{"compound": "one Ta atom dissolved in the fluorosilicate dielectric (SiOF) with 7% F", "system": "charge state q = +2, lowest-energy site per supercell, averaged over supercells", "method": "DFT-r2SCAN", "remark": "this method missed its lab check; the glass is a bond-switching model", "distance between Ta and the closest atom [Å]": 1.83}